Simulation summary

cubic Kr (Fm-3m), +3% (111) biaxial strain
functional: mBEEF
m_e*: 0.55 m₀
experiment: unstrained Kr (solid, Fm-3m): electron mass = 0.5 m_e (from Wannier series of methyl iodide impurity, impurity absorption spectra)

tetragonal Mg2SnS4 (I-42m), +1.2% (100) biaxial strain
functional: DFT-LDA
calculated lowest direct band-gap energy E_dir: 2.082 eV
experiment: unstrained Mg2SnS4 (orthorhombic, Pnma): band gap = 2.05 eV (approximate)